DFT results

| Compound | Symmetry | System | Method | Remark | Result |
|---|---|---|---|---|---|
| Al5NiCo4 | P4/m | (001) in-plane biaxial strain of -2.4% | PW91 | - | calculated band-gap energy 0.00 eV |
| ZnMnO3 | R-3 | - | PBEsol+U | - | magnetic moment per atom 0.00 Bohr magnetons per atom |
| Co7Mo3Ti3 | R3m | (11-20) in-plane biaxial strain of -1.5% | DFT (PBEsol) | - | electronic DOS in a window of about ±0.4 eV centered on the Fermi energy 1.178 states/eV per atom; direction-averaged in-plane stress σip (positive for tension) -7.467 GPa |
| NiMnSr2O6 | P4/mmm | - | DFT (PBEsol) | doubtful | spin polarisation near the Fermi level 60.00 % |